We ran BEEF-vdW on SrMo₂SiGeC in P4mm and found that its density of states within about 0.4 eV of the Fermi energy is 0.492 states/eV per atom and its energy of mixing ΔE_mix (reference states: SrMo₂Si₂C and SrMo₂Ge₂C, both in space group P4/mmm) is -3.265 meV atom⁻¹.
We ran r²SCAN+rVV10 on Mg2Co3Ga in R-3m (-1% biaxial strain in the (0001) plane) and found that its density of states within about 0.2 eV of the Fermi energy is 0.325 states/eV per atom, its DOS spin polarization near EF is -24.69 %, its maximum site-projected spin moment is 1.595 μ_B, its strain energy per atom is 2.674 meV atom⁻¹ and its mean in-plane stress (negative in compression) is -3.120 GPa.
We ran DFT (r2SCAN) on ZrAgIn₂ in P4/mmm (remark: without LO-TO splitting) and found that its top zone-centre optical mode is 195 1/cm.
When VIrSn in F4̄3m is calculated with hybrid DFT (HSE06), the lowest ω_opt(Γ) (< 0 if imaginary) is 200.2 1/cm.
When AuGeSb in P3m1 is calculated with RPA@r²SCAN (remark: doubtful: it includes the strain energy of another functional's geometry), the enthalpy of formation is 0.15 eV/atom.
When Hf₂GaC in R3̄m (on the lattice of Ti2GaC) is calculated with DFT (r2SCAN), the room-temperature resistivity is 13.4 μΩ-cm.
When zinc tin diphosphide (ZnSnP₂) in P4̄m2 (-2% biaxial strain in the (001) plane) is calculated with DFT (r2SCAN), the strain along the (001) plane normal is 1.904 %.
We ran DFT (r2SCAN) on ordered Ba₀.₅Ca₀.₅ in Fd3̄m (remark: doubtful) and found that its mean free path of electrons at 300 K is 10.92 nm.